DFT results

Calculations on rutile TiO2 with 1 Ti replaced by Pb and 2 by Ta in a supercell of 8 formula units (lowest-energy configuration found, relaxed to zero stress, space group Cm, parent rutile axes with a ≤ b) with LDA (remark: the same calculation in PBEsol on the r2SCAN+rVV10 structure missed its lab check) yield an ε_∞ along a of 5.96, a bb component of the electronic dielectric tensor of 5.96 and a clamped-ion dielectric constant in the c direction of 7.25. With ωB97X-D3(BJ), we obtain for the exit-channel complex of the gas-phase ZrF4 + AlH(CH3)2 → ZrHF3 + Al(CH3)2F ligand exchange (singlet state) a Zr-F bond length (bond that breaks during the reaction) of 2.14 Å, a Mayer bond index of the Zr-F bond that the reaction cleaves of 0.39, an Al-H bond length (bond that breaks during the reaction) of 4.03 Å, a Mayer bond index of the Al-H bond that the reaction cleaves of 0.00, a d(Zr–H) for the bond formed by the reaction of 1.83 Å and a Zr-H Mayer bond order (bond formed by the reaction) of 0.98. Calculations on MoOF4 adsorbed on a full inhibitor layer of acetylacetone (enol) (bound by Hacac + OH* → C5H7O2* + H2O; 3.6 per nm²), less one molecule per cell, on amorphous Al2O3 with 7.2 OH/nm² (1.11 nm² supercell) with transition-state theory on r2SCAN+rVV10 (remark: not checked against measurements; one patch of a glass that a learned potential made; the slab has a lower form; with estimated vibrations) yield an Arrhenius parameter E_a of molecular desorption at 400 °C of 1.21 eV, a log10(ν_des / s⁻¹) for desorption of the intact molecule at 400 °C of 18.0, a lg(k_des/s⁻¹), molecular desorption, T = 250 °C of 6.3, a lg(k_des/s⁻¹), molecular desorption, T = 400 °C of 9.0 and a lg(k_des/s⁻¹), molecular desorption, T = 550 °C of 10.6. Calculations on a short-circuited V(001)/wurtzite Al0.67Sc0.33N(0001)/V(001) capacitor (8 cation planes thick, ordered alloy with zigzag chains of the rarer cation, bcc V strained to fit the film, single domain) with RPBE on r2SCAN+rVV10 geometries (remark: the same calculation in HSE06 missed its lab check; the electrode is strained by up to 5.4%; an interface reacted; a band edge is near the Fermi level in r2SCAN+rVV10, so carriers may spill into the film) yield an electron barrier height for polarization directed away from the interface of 0.92 eV, a φ_Bn at the interface where P points from the film into the electrode of 0.16 eV, a Schottky barrier for holes Φ_Bp (P away from the contact) of 1.85 eV and a Schottky barrier for holes Φ_Bp (P toward the contact) of 2.61 eV. Calculations on an O atom (bonded to 1 In and 4 Zn at 2.00 to 2.42 Å) in a-InGaZnO (In:Ga:Zn = 2:1:1) (quenched sample no. 4, free of defects) with r2SCAN with semicore states (remark: such values missed their lab check; a learned potential made the glass) yield a NQCC C_Q for ¹⁷O of 1.73 MHz. With r2SCAN on r2SCAN+rVV10 geometries, we obtain for a vacant O site at the 180° domain wall lying in the (100) plane of the polar o-phase (Pca2₁) of HfO2 (tetragonal motif maintained across the boundary, polar layers not offset, defect with charge 0 at (0.25, 0.25, 0.25) in the paraelectric parent cell, O site in 4-fold coordination, 51 Å² of boundary per defect) (remark: not checked against measurements; the fixed cell favours places midway through a step) a binding energy between defect and domain wall, E_b > 0 for attraction of 0.036 eV. With HSE06, we obtain for As(O) in wurtzite ZnO (charge 0, spin 1/2, about Cs symmetry, nucleus: Zn with 3 O at 1.95 to 1.97 Å and 1 As at 2.33 Å, 2.33 Å from the atom with the most spin, mean of 2 alike) (remark: the isotropic part lacks core polarization) a ⁶⁷Zn principal hyperfine coupling constant (smallest in magnitude) of 8.32 MHz, a middle ⁶⁷Zn A-tensor principal value (ordered by magnitude) of 9.13 MHz and a ⁶⁷Zn principal hyperfine coupling constant (largest in magnitude) of 22.8 MHz. With r2SCAN+rVV10, we obtain for a surface O atom (bonded to 3 Ge; 3.1 Å below the surface's top heavy atom; one of 6 alike) of fluorinated rutile GeO2(110) surface (5.6 terminal F/nm², 5.6 bridging F/nm²) a min. O-Ge bond distance of 1.84 Å and a maximum bond distance r_max(O–Ge) of 1.93 Å. With ωB97M-V//ωB97X-D3(BJ), we obtain for gaseous NHCl (name: chlorohydridonitrogen) (remark: a ground state's spin is unsure) a cation relaxation energy (E_relaxed − E_neutral geometry) of -0.29 eV. Calculations on interstitial In in amorphous Al3O3N (E_F halfway between the valence and conduction band edges) with PBEsol on r2SCAN geometries (remark: not checked against measurements; a learned potential made the glass) yield a ground-state charge state of 1 e. With optB88-vdW//rev-vdW-DF2, we obtain for the elementary step Mo(NH2)(HI)I* → Mo(NH2)I* + HI* on the Mo/N termination of β-Mo2N(001) (remark: the same calculation in rev-vdW-DF2 missed its lab check) an activation energy from the adsorbed reactant of 0.37 eV. Calculations on C in #227 (relaxed (111)[11-2] shear, constant hydrostatic P = 8 GPa, stress and strain measured from the pressurized state) with r²SCAN yield a strain perpendicular to the slip plane at a shear strain of 21% of 1.5 %, a strain perpendicular to the slip plane at a shear strain of 24.5% of 1.9 %, a strain perpendicular to the slip plane at a shear strain of 28% of 2.4 %, a strain perpendicular to the slip plane at a shear strain of 31.5% of 2.9 %, a strain perpendicular to the slip plane at a shear strain of 32.6% of 3.0 % and a strain perpendicular to the slip plane at a shear strain of 33.2% of 3.0 %.